DFT results

Calculations on NiAl(110)/3C-SiC(111) CSL heterointerface (Si-terminated SiC) with interstitial H (one solute atom per 1.16 nm², matched at 10:14 surface cells, rotated by 10.9°, SiC strained by 1.4% and -0.6%) with r²SCAN (remark: not checked against measurements; an idealized interface, with no sites tried inside the SiC) yield a free surface segregation energy, bulk NiAl interstitial site → NiAl fracture surface (negative when surface-bound) of -1.19 eV.